Simulation summary

r²SCAN+rVV10 predicts that TlBiF8 (space group P-1) has a net magnetic moment μ of 0.0 Bohr magnetons per atom.
HSE06 hybrid DFT predicts that InYF₆ (space group Pmn2₁) has a computed bandgap energy of 7.1 eV.
r2SCAN meta-GGA gives ScCsO₂ (space group P2₁/c) a computed Eg^dir of 1.78 eV.
r2SCAN meta-GGA predicts that AlCu₄Ba (space group Cmmm) has a computed bandgap energy of 0.0 eV.
VASP (PBE, half hole) predicts that the F/Br-terminated Si surface made up of F-Si-Si-Br dimers has a right-atom Si 2p core level shift of 0.64 eV.
HSE (25% exact exchange in Si, 33% in Ge) defect energies with mass action predicts that Ga-doped SiGe (35% Ge, [Ga] = 10^20 cm⁻³) grown at 700 °C (remark: in holes, at the solubility limit) has a log10 of the doping limit in cm⁻³ of 19.66.
r2SCAN meta-GGA predicts that ZnRbCsO₂ (space group C2/m) has an enthalpy of formation of -1.4 eV/atom.
r²SCAN+rVV10 predicts that La2GeCl2 (space group R-3m) has an enthalpy of formation of -2.0 eV/atom.